Calculated properties

compound & space group & system & functional & remark & result \\
\hline
PbSn₄S₅ & R3̄m, rhombohedral & - & PET-MAD-S 1.6 (machine-learned potential) & - & volume per atom 25.2 A^3/atom \\
TaNb₂Si₃Ge₃ & C2, monoclinic & - & DFT-HSE06 & - & density of states within about 0.2 eV of the Fermi energy 0.312 states/eV per atom \\
Mg4Sn3S7 & Imm2 & at 1.5 GPa & DFT-HSE06 & - & volume per atom 20.4 A^3/atom \\
CaBi2O6 & P-31m & +1% biaxial strain in the (10-10) plane & mBJ & - & orientationally averaged effective hole mass (harmonic average) 5.138 m_0 \\
Ba2TlSbO6 & P4/mmm & P4/mmm order with 33% unlike pairs & vdW-DF3-opt2 & doubtful: it includes the strain energy of another functional's geometry & energy relative to the Fm3̄m ordering 52.23 meV atom⁻¹ \\
LiMgSc₈Au₂Zn₄ & P2/m, monoclinic & - & WC & - & density of states within about 0.4 eV of the Fermi energy 0.919 states/eV per atom \\
Sc₂Au₂Cd₃ & R3̄m, rhombohedral & (0001) plane strained biaxially by -3.6% & DFT-r2SCAN & - & a 4.639 angstrom; c 22.33 angstrom; density ρ 9.826 g cm⁻³; avg. NN distance r_NN 2.764 angstrom; shortest Cd–X distance (X in the first shell) 2.798 angstrom; maximum distance from Cd to its first-shell neighbors 3.196 angstrom \\
CsRbCa₂As₂ & P4mm, tetragonal & - & DFT-HSE06 & - & calculated band-gap energy 1.97 eV \\
Zr5Al2C2N & R-3m & - & DFT-r2SCAN & - & heat of formation -1.03 eV atom⁻¹ \\
BaTiO₃ & Amm2, orthorhombic & shear strain of +5.4% between the [001] and [010] directions & rigid-ion Morse (force field) & doubtful & strain energy 5.720 meV atom⁻¹; shearing stress 2.667 GPa \\
MgHg₃S₂Se₂ & R3m, rhombohedral & under biaxial strain of +2% in the (0001) plane, other dimensions fixed & MACE-MPA-0 (machine-learned potential) & - & strain energy 6.967 meV atom⁻¹; average in-plane stress (tensile positive) 1.912 GPa \\
Al₄InGaP₄As₂ & Cm, monoclinic & +4.5% uniaxial strain parallel to [001] & DFT-HSE06 & - & calculated band-gap energy 1.91 eV \\